DFT results

r2SCAN predicts that a neutral In vacancy (site 4 of 6) in In2NP (space group P3m1) (36-atom cell, from the pure elements) has an energy of formation of 4.44 eV.